Computed values

With PBEsol, we obtain for Al diffusion along the Σ11 (113)[1-10] symmetric tilt grain boundary in fcc Rh (remark: the same calculation in r2SCAN missed its lab check) an Ea along [1-10], with any defect formation energy included of 2.59 eV, an Ea along [33-2], with any defect formation energy included of 3.45 eV, an activation energy difference relative to bulk diffusion, along the easiest direction of -1.22 eV and an Ea,gb(min) − Ea,bulk + ΔE_seg of -1.35 eV.
Calculations on Ge diffusion along the Σ11 (113)[1-10] symmetric tilt grain boundary in fcc Cu with RPBE (remark: the same calculation in r2SCAN missed its lab check) yield an Ea along [1-10], with any defect formation energy included of 1.06 eV, an Ea along [33-2], with any defect formation energy included of 1.45 eV, an activation energy difference relative to bulk diffusion, along the easiest direction of -0.45 eV and an Ea,gb(min) − Ea,bulk + ΔE_seg of -0.57 eV.
Calculations on volume diffusion of As in fcc Ir with r2SCAN (remark: this method missed its lab check) yield an activation energy of diffusion, Ea, with any defect formation energy included of 2.98 eV.
With r2SCAN, we obtain for N transport along the Σ9 (221)[1-10] symmetric tilt GB in bcc Mo (remark: this method missed its lab check) an Ea along [1-10], with any defect formation energy included of 1.32 eV, an Ea along [11-4], with any defect formation energy included of 2.12 eV, an activation energy difference relative to bulk diffusion, along the easiest direction of 0.53 eV and an Ea,gb(min) − Ea,bulk + ΔE_seg of -1.86 eV.
With PBEsol, we obtain for Re diffusion along the (11-21)[1-100] symmetric tilt grain boundary in hcp Ru (remark: the same calculation in r2SCAN missed its lab check) an Ea along [1-100], with any defect formation energy included of 3.56 eV, an Ea along [11-2-6], with any defect formation energy included of 3.66 eV, an activation energy difference relative to bulk diffusion, along the easiest direction of -2.04 eV and an Ea,gb(min) − Ea,bulk + ΔE_seg of -2.09 eV.
Calculations on Ta diffusion along the Rh(111)/Ti-terminated TiN(111) coincidence interface (16:13 coincidence cell, rotation angle 13.9°, TiN strained by -0.4% and -0.4%) with RPBE (remark: the same calculation in r2SCAN missed its lab check; an idealized interface; metastable, as the host can rebuild around the defect) yield an Ea along [-101], with any defect formation energy included of 3.06 eV, an Ea along [1-21], with any defect formation energy included of 3.06 eV, an activation energy difference relative to bulk diffusion, along the easiest direction of -0.39 eV and an Ea,gb(min) − Ea,bulk + ΔE_seg of -0.24 eV.